[HSE06 on r2SCAN geometries] gallium zinc oxide (amorphous, 5 Ga per 1 Zn), O atom (neighbours Ga at 1.80 Å (which has 4 O), Ga at 1.83 Å (3 O); 2.41 Å from the defect) at an O vacancy (charge +1; the missing O was bonded to 3 Ga; nearest metals Ga at 1.8 Å, Ga at 2.1 Å, Ga at 2.6 Å, Ga at 3.1 Å and Ga at 3.1 Å) (remark: a learned potential made the glass; this form is never the stable one in HSE06): net s spin on the atom (in its PAW sphere) = 0.008 electrons, net p spin on the atom (in its PAW sphere) = 0.085 electrons